Computed values

| Formula | Case | Theory | Remark | Quadrupole coupling C_Q of ⁷¹Ga [MHz] |
|---|---|---|---|---|
| InGaZnO4 (amorphous) | Ga atom (bonded to 5 O; 2.79 Å from the defect) at an O vacancy holding one H (charge +1; as H on metal; the missing O was bonded to 1 In, 1 Ga and 1 Zn; nearest metals Ga at 2.0 Å, In at 2.3 Å, Zn at 2.5 Å, Ga at 2.8 Å and Ga at 3.2 Å) | LAK on r2SCAN geometries | such values missed their lab check; a learned potential made the glass | 17.8 |